Simulation summary

| crystal | symmetry | method | largest atomic moment [μB] | magnetisation [T] | lead of parallel spins over the best other order [meV per magnetic atom] |
|---|---|---|---|---|---|
| Ba₄IrO₆(O₂) | C2/m | DFT-r2SCAN | 1.15 | 0.00 | -16 |